Simulation summary

PBEsol run on TiCu2 (Cmcm), (100) surface, 3.9 Å film finished: work function Φ = 4.8 eV
r2SCAN+SOC run on Hf₅Zr₂N₂ (C2/m), (010) surface plane, film 8.8 angstroms in thickness finished: work function Φ = 3.5 eV
v2-sregTM run on Sr2Cu3Al6 (P-62m), (10-10) surface, 6.7 Å film finished: work function Φ = 3.3 eV
PBEsol run on Ca₈Ga₂Si (C2/m), (110) surface plane, film 9.9 angstroms in thickness finished: work function Φ = 2.9 eV
r2SCAN run on IrRhGe₄ (I4₁/amd), (010) surface plane, film 8.3 angstroms in thickness finished: work function Φ = 4.7 eV
LDA run on Ti5C4O (Immm), (001) surface, 7.6 Å film finished: work function Φ = 3.9 eV
PBEsol run on Ti₅Cu (Cmmm), (100) surface plane, film 8.0 angstroms in thickness finished: work function Φ = 3.9 eV
r2SCAN run on CoNiCuAl₃ (P4mm), (110) surface plane, film 4.1 angstroms in thickness (remark: doubtful) finished: work function Φ = 4.8 eV